First-principles data

Within DFT-PBEsol, the (11-20) surface of In4GaP2As3 (R3m) (8.4 Å film) is found to have an electron affinity χ of 4.00 eV.
The (110) surface of RuIr (No. 123) (film 11.4 angstroms in thickness) was studied in DFT-PBE, where its DOS near EF (about ±0.2 eV) equals 1.194 states/eV per atom.
Within MACE-MPA-0 (machine-learned potential), AlBAs₂ (No. 115) is found to have an average volume per atom of 18.6 Å³/atom.
TiSnSiO₆ (No. 1) was studied in TPSS (remark: doubtful: it includes the strain energy of another functional's geometry), where its formation energy from the elements equals -2.41 eV/atom.
The (110) surface of SnPb₂S₃ (No. 139) (film 11.9 angstroms in thickness) was studied in HSE06@PBE, where its calculated band-gap energy equals 1.65 eV.
ordered Cd₀.₅Zn₀.₅S (No. 160) was studied in PET-OMat-S (machine-learned potential), where its average volume per atom equals 23.1 Å³/atom.
Within PBE0, the (001) surface of C2/c ferrous metasilicate clinopyroxene (film 9.9 angstroms in thickness) is found to have a highest spin magnetic moment among all atomic sites of 3.574 μB.
A nanosheet of calcium chloride (CaCl₂) (No. 166) (3L) was studied in DFT (LDA), where its IP equals 7.92 eV.
Sc₂InAl₃N₆ (No. 157) was studied in DFT-PBEsol, where its average volume per atom equals 12.5 Å³/atom.
Within PBE+D3, a nanosheet of AlGa₅Se₃S₃ is found to have a formation energy from the elements of -0.55 eV/atom.
Within MACE-MPA-0 (machine-learned potential), Si2GeSn (P3m1) is found to have a formation energy from the elements of 0.11 eV/atom.
NbMoS2Se2 (P-6m2) was studied in r2SCAN+D3(BJ), where its a-axis lattice constant equals 3.318 Å and its unit-cell edge length c equals 12.50 Å.
Within DFT-PBE, a sheet of Sn3S2Se4 (C2/m) (1 layer) (remark: doubtful: it includes the strain energy of another functional's geometry) is found to have a formation energy from the elements of -0.34 eV/atom.
The (110) surface of TiFeB₂ (No. 31) (film 8.0 angstroms in thickness) was studied in DFT-r2SCAN (remark: not the ground state; doubtful), where its electron work function equals 4.25 eV.
Within DFT-PBEsol, ordered ZnS₀.₅Se₀.₅ (No. 8) is found to have an a-axis lattice constant of 14.39 Å, a unit-cell parameter b of 3.878 Å and a unit-cell edge length c of 9.256 Å.
ordered InP₀.₂As₀.₈ (No. 119) was studied in DFT-r2SCAN, where its formation energy from the elements equals -0.38 eV/atom.
Within EAM (force field), Co₃Au (No. 221) is found to have a Hill-averaged shear modulus GH of 53.16 GPa, an isotropic Young's modulus in the Voigt–Reuss–Hill (VRH) scheme of 144.7 GPa, an elastic tensor component C11 of 211.7 GPa, an elastic tensor component C12 of 154.7 GPa, an elastic tensor component C44 of 80.58 GPa and an isotropic Poisson ratio (VRH) of 0.361.
Within HSE03, the (010) surface of SnS (Pnma) (8.0 Å film) is found to have an electron affinity χ of 3.92 eV. In experiments on SnS (Pnma), the electron affinity is 3.65 eV (single crystal, 300 K, XPS and IPES).
A neutral S vacancy (next to 1 Cd and 3 Zn) in Cd2Zn3S4Se (Cm) (30-atom cell, from the pure elements) was studied in DFT-PBE, where its formation energy equals 2.95 eV.
Within DFT-r2SCAN, CoWMo₂Si₈ (No. 71) (remark: doubtful: the cell and its end members may not have kept one structure) is found to have an enthalpy of mixing ΔH_mix from the Cmmm end members WMoSi₄ and CoMoSi₄ of -3.979 meV per atom.
Within PBE+D3(BJ), HfSnS2Se2 (P2/m) is found to have an average volume per atom of 23.6 Å³/atom.
Within DFT-PBEsol, the (10-10) surface of ZrSiC2 (P63mc) (8.5 Å film) is found to have a specific surface energy of 1.30 J m-2.
Within DFT-r2SCAN, TaNb₂Al₉ (No. 71) is found to have a DOS near EF (about ±0.4 eV) of 0.157 states/eV per atom.
The (110) surface of ZrPtSi (No. 216) (film 6.5 angstroms in thickness) was studied in rSCAN (remark: doubtful: it includes the strain energy of another functional's geometry), where its specific surface energy equals 2.13 J m-2.